Simulation summary

## triclinic Hg2ZnCd3S2Se4 [P1]
DFT-PBEsol results
remark: doubtful: it relaxed to a cell whose proportions differ from the given one's by over 8%
volume: 26.1 Å³/atom